First-principles data

formula & symmetry & system & theory & remark & ΔE_sub [eV] \\
\hline
MnRb₂S₂ & Ibam, orthorhombic & substitutional Bi impurity at the Mn site, sublattice concentration 1/6 & r2SCAN+rVV10 & not the ground state; doubtful: it includes the strain energy of another functional's geometry & 3.01 \\
NbTaAl₂N₄O₂ & P1, triclinic & substitutional Si impurity at the N site (site 3 of 4), sublattice concentration 1/12 & PBE & doubtful: it includes the strain energy of another functional's geometry & 4.89 \\
ordered Si₀.₅Ge₀.₅ & I4̄m2, tetragonal & substitutional As impurity at the Ge site (next to 2 Ge and 2 Si), doped at 1 in 15, biaxially strained by -0.8% in the (001) plane & optB88-vdW & doubtful: it includes the strain energy of another functional's geometry & 0.64 \\
In₃Sc₄N₇ & C2/m, monoclinic & substitutional C impurity at the N site (site 3 of 4), sublattice concentration 1/14 & r²SCAN & - & 3.83 \\
Si₂N₂O & Cmc2₁, orthorhombic & substitutional S impurity at the N site, sublattice concentration 1/12 & PBE & doubtful: it includes the strain energy of another functional's geometry & 4.73 \\
MnSe & R3̄m, rhombohedral & substitutional Te impurity at the Se site, sublattice concentration 1/14 & PBEsol & - & 0.78 \\
zinc blende InSb & F4̄3m, cubic & substitutional Fe impurity at the In site, sublattice concentration 1/16 & r²SCAN & doubtful & 1.67 \\
galena (PbS) & Fm-3m & P substituting for S, 1 in 16 & PBEsol & doubtful: it includes the strain energy of another functional's geometry & 2.07 \\
ferroselite (FeSe₂) & - & substitutional S impurity at the Se site, sublattice concentration 1/16 & PBEsol & - & -0.24 \\
CuAu-type In₀.₅Ga₀.₅P & - & substitutional Sn impurity at the In site, sublattice concentration 1/8 & WC & doubtful: it includes the strain energy of another functional's geometry & 1.18 \\
ordered Mg₀.₅Zn₀.₅Te & R3m, rhombohedral & substitutional Ga impurity at the Zn site (site 1 of 2), sublattice concentration 1/8 & PBEsol & - & 0.97 \\
MoTaS₄ & P6̄m2, hexagonal & substitutional Br impurity at the S site (next to 3 Ta), sublattice concentration 1/16 & PBE+D3(BJ) & - & -0.10 \\
ordered Sn₀.₈₇₅Ge₀.₁₂₅ & P4̄3m, cubic & substitutional Ga impurity at the Ge site, sublattice concentration 1/4 & PBE & doubtful & -0.14 \\
AuSb2 & Pa-3 & Pb substituting for Sb, 1 in 16 & r²SCAN & - & 0.01 \\
WZrLi₂O₆ & R3, rhombohedral & substitutional Nb impurity at the W site, sublattice concentration 1/4 & PBEsol & - & 0.65 \\
LiPF₆ & R3̄, rhombohedral & substitutional Ge impurity at the P site, at a (0001) biaxial strain of +3% (ordered structure's axes), site fraction 1/4 & PBE & - & 4.12 \\
ordered AlSe₀.₅S₀.₅ & P6̄m2, hexagonal & substitutional Sn impurity at the Al site (next to 1 Al and 3 S), sublattice concentration 1/16 & PBE+D3(BJ) & - & 1.71 \\
NbZrN₂ & P6̄m2, hexagonal & substitutional S impurity at the N site, sublattice concentration 1/18 & PBE & - & 2.51 \\
Ga₂Cd & P3̄m1, trigonal & substitutional Zn impurity at the Ga site, sublattice concentration 1/18 & vdW-DF & doubtful: it includes the strain energy of another functional's geometry & 0.19 \\
chalcopyrite CuGaSe2 & I-42d & Mg substituting for Cu, under -1.6% of biaxial strain in the (001) plane, 1 in 8 & PBEsol & - & -0.52 \\
B3 BeTe & - & substitutional Bi impurity at the Te site, sublattice concentration 1/16 & PBE & doubtful: it includes the strain energy of another functional's geometry & 2.29 \\
ordered Ge₀.₂₅Si₀.₇₅ & P3m1, trigonal & substitutional In impurity at the Si site (site 8 of 12), sublattice concentration 1/48 & SevenNet-0 (machine-learned potential) & - & 0.80 \\
Zr5C2N3 & R-3m & S substituting for C, 1 in 8 & PBE & - & 0.27 \\
WSe₂ & - & substitutional vanadium impurity at the W site in a sheet, sublattice concentration 1/12 & PBEsol & doubtful: it includes the strain energy of another functional's geometry & -0.26 \\